DFT results

1. magnesium oxide (MgO), defect pair of N incorporated on the O sublattice and B incorporated on the Mg sublattice, charge -1, spin 1/2, about Cs symmetry, nucleus: N with 1 B at 1.42 Å and 5 Mg at 2.09 to 2.21 Å, part of the defect, 1.42 Å from the atom with the most spin: r2SCAN on HSE06 geometries (remark: this charge is never the stable one; in a test radical the isotropic part was over 25% off the all-electron value) ¹⁴N isotropic hyperfine coupling constant 24.3 MHz, nitrogen-14 anisotropic hyperfine parameter (A∥ − a)/2 3.24 MHz
2. aluminum nitride (AlN), defect pair of an Al-site vacancy and Ge incorporated on the Al sublattice, charge -1, spin 1/2, about Cs symmetry, nucleus: N with 4 Al at 1.88 to 1.93 Å, 2.86 Å from the atom with the most spin, mean of 2 alike: DD-PBE0 on HSE06 geometries ¹⁴N isotropic hyperfine coupling constant 4.22 MHz, nitrogen-14 anisotropic hyperfine parameter (A∥ − a)/2 2.14 MHz, ¹⁴N quadrupole coupling constant e²qQ/h 0.13 MHz, ∫(ρ↑ − ρ↓) dV over the atom's Voronoi cell 0.037 electrons
3. gallium phosphide (GaP), defect pair of a P-site vacancy and N incorporated on the P sublattice, charge 0, spin 1/2, about C1 symmetry, nucleus: N with 4 Ga at 2.03 to 2.06 Å, part of the defect, 2.06 Å from the atom with the most spin: HSE06 (remark: this charge is never the stable one) ¹⁴N isotropic hyperfine coupling constant 37.4 MHz, nitrogen-14 anisotropic hyperfine parameter (A∥ − a)/2 3.13 MHz, ¹⁴N quadrupole coupling constant e²qQ/h -0.42 MHz, asymmetry parameter of the electric-field-gradient (EFG) tensor 0.31, ∫(ρ↑ − ρ↓) dV over the atom's Voronoi cell 0.077 electrons, spin-up minus spin-down s occupation in the atom's PAW sphere 0.012 electrons
4. zircon-type ZrSiO4, defect pair of N incorporated on the O sublattice and N incorporated on the O sublattice, charge +1, spin 1/2, about C1 symmetry, nucleus: N with 1 N at 1.36 Å, 1 Si at 1.78 Å and 1 Zr at 2.16 Å, part of the defect and with the most spin: PBEsol on HSE06 geometries (remark: a lower, rearranged state exists) ¹⁴N isotropic hyperfine coupling constant 16.7 MHz, nitrogen-14 anisotropic hyperfine parameter (A∥ − a)/2 26.1 MHz, ¹⁴N quadrupole coupling constant e²qQ/h -3.64 MHz, ∫(ρ↑ − ρ↓) dV over the atom's Voronoi cell 0.520 electrons
5. boron nitride (BN) (space group F-43m, cubic), defect pair of a B-site vacancy and S incorporated on the N sublattice, charge -1, spin 1/2, about C3v symmetry, nucleus: N with 3 B at 1.49 to 1.51 Å, 2.35 Å from the atom with the most spin, mean of 3 alike: DD-PBE0 on HSE06 geometries ¹⁴N isotropic hyperfine coupling constant 24.4 MHz, nitrogen-14 anisotropic hyperfine parameter (A∥ − a)/2 8.72 MHz, ¹⁴N quadrupole coupling constant e²qQ/h -2.06 MHz, ∫(ρ↑ − ρ↓) dV over the atom's Voronoi cell 0.156 electrons
6. gallium nitride (GaN), Mo incorporated on the Ga sublattice, charge +1, spin 1, about C3v symmetry, nucleus: N with 4 Ga at 1.93 to 1.96 Å, 4.49 Å from the atom with the most spin, mean of 6 alike: PBEsol on HSE06 geometries ¹⁴N isotropic hyperfine coupling constant 0.66 MHz, nitrogen-14 anisotropic hyperfine parameter (A∥ − a)/2 0.11 MHz, ¹⁴N quadrupole coupling constant e²qQ/h -0.07 MHz, ∫(ρ↑ − ρ↓) dV over the atom's Voronoi cell 0.003 electrons
7. beta-silicon nitride, Os incorporated on the Si sublattice, charge +1, spin 1/2, about Cs symmetry, nucleus: N with 2 Si at 1.74 to 1.76 Å and 1 Os at 1.84 Å, 1.84 Å from the atom with the most spin: DD-PBE0 on HSE06 geometries ¹⁴N isotropic hyperfine coupling constant -1.66 MHz, nitrogen-14 anisotropic hyperfine parameter (A∥ − a)/2 0.72 MHz, ¹⁴N quadrupole coupling constant e²qQ/h 1.28 MHz, ∫(ρ↑ − ρ↓) dV over the atom's Voronoi cell 0.007 electrons
8. HZO (HfZrO4) (space group Pc, monoclinic), defect pair of N incorporated on the O sublattice and Ga incorporated on the Hf sublattice, polar orthorhombic phase, Hf and Zr in alternate (001) planes, charge +1, spin 1/2, on the O site with 2 Hf and 1 Zr at a mean 2.11 Å, about C1 symmetry, nucleus: N with 1 O at 1.38 Å, 1 Ga at 1.92 Å and 1 Zr at 2.40 Å, part of the defect and with the most spin: DD-PBE0 on HSE06 geometries ¹⁴N isotropic hyperfine coupling constant 33.4 MHz, nitrogen-14 anisotropic hyperfine parameter (A∥ − a)/2 41.0 MHz, ¹⁴N quadrupole coupling constant e²qQ/h -5.28 MHz, ∫(ρ↑ − ρ↓) dV over the atom's Voronoi cell 0.786 electrons
9. sinoite (disilicon dinitride oxide), Ni incorporated on the Si sublattice, charge 0, spin 2, about C1 symmetry, nucleus: N with 2 Si at 1.75 to 1.76 Å and 1 Ni at 1.90 Å, 1.9 Å from the atom with the most spin: HSE06 ¹⁴N isotropic hyperfine coupling constant 15.2 MHz, nitrogen-14 anisotropic hyperfine parameter (A∥ − a)/2 7.92 MHz, ¹⁴N quadrupole coupling constant e²qQ/h 3.96 MHz, asymmetry parameter of the electric-field-gradient (EFG) tensor 0.20, ∫(ρ↑ − ρ↓) dV over the atom's Voronoi cell 0.855 electrons, spin-up minus spin-down s occupation in the atom's PAW sphere 0.030 electrons
10. diamond-cubic Ge (space group Fd-3m), C on Ge's site next to N on Ge's site, at the measured lattice, charge -2, spin 1/2, about C1 symmetry, nucleus: N with 1 C at 1.24 Å and 1 Ge at 1.86 Å, part of the defect, 4.2 Å from the atom with the most spin: PBEsol on HSE06 geometries (remark: probably depends on the cell's size) ¹⁴N isotropic hyperfine coupling constant 1.38 MHz, nitrogen-14 anisotropic hyperfine parameter (A∥ − a)/2 0.01 MHz, ∫(ρ↑ − ρ↓) dV over the atom's Voronoi cell 0.001 electrons
11. wurtzite ZnO (space group P63mc), Cu on Zn's site next to N on O's site, charge -1, spin 1/2, about C3v symmetry, nucleus: N with 1 Cu at 1.87 Å and 3 Zn at 1.92 Å, part of the defect, 1.87 Å from the atom with the most spin: HSE06 ¹⁴N isotropic hyperfine coupling constant 20.0 MHz, nitrogen-14 anisotropic hyperfine parameter (A∥ − a)/2 8.87 MHz, ¹⁴N quadrupole coupling constant e²qQ/h 1.20 MHz, asymmetry parameter of the electric-field-gradient (EFG) tensor 0.00, ∫(ρ↑ − ρ↓) dV over the atom's Voronoi cell 0.183 electrons, spin-up minus spin-down s occupation in the atom's PAW sphere 0.009 electrons
12. monoclinic zirconium dioxide, defect pair of N incorporated on the O sublattice and La incorporated on the Zr sublattice, charge +3, spin 1/2, on the O site with 3 Zr at a mean 2.09 Å, about C1 symmetry, nucleus: N with 2 O at 1.34 to 1.36 Å, 2 Zr at 2.54 to 2.58 Å and 1 La at 3.00 Å, part of the defect and with the most spin: PBEsol on HSE06 geometries ¹⁴N isotropic hyperfine coupling constant 24.5 MHz, nitrogen-14 anisotropic hyperfine parameter (A∥ − a)/2 35.7 MHz, ¹⁴N quadrupole coupling constant e²qQ/h 4.75 MHz, ∫(ρ↑ − ρ↓) dV over the atom's Voronoi cell 0.589 electrons
13. cassiterite (tin dioxide), defect pair of N incorporated on the O sublattice and Al incorporated on the Sn sublattice, charge -1, spin 1/2, about C2v symmetry, nucleus: N with 1 Al at 2.03 Å and 2 Sn at 2.11 Å, part of the defect and with the most spin: HSE06 ¹⁴N isotropic hyperfine coupling constant 28.4 MHz, nitrogen-14 anisotropic hyperfine parameter (A∥ − a)/2 41.1 MHz, ¹⁴N quadrupole coupling constant e²qQ/h 4.33 MHz, asymmetry parameter of the electric-field-gradient (EFG) tensor 0.26, ∫(ρ↑ − ρ↓) dV over the atom's Voronoi cell 0.937 electrons, spin-up minus spin-down s occupation in the atom's PAW sphere 0.022 electrons